DFT results

* MoWTe4 (Pmn21), nanosheet, 1-layer-thick film: optB88-vdW electron work function 4.66 eV
* chalcopyrite CdGeAs2 (I-42d), (110) surface, 4.2 Å film: r2SCAN+D3(BJ)-ATM surface energy γ 0.58 J m⁻²
* Zr, (111)-oriented film, with a thickness of about 10 Å: RPBE electronic DOS in a window of about ±0.2 eV centered on the Fermi energy 1.755 states/eV per atom
* Ta2Se (P4/nmm), sulfur-on-selenium substitution, 1 of 8 replaced: PBE+D3(BJ) electronic DOS in a window of about ±0.4 eV centered on the Fermi energy 0.528 states/eV per atom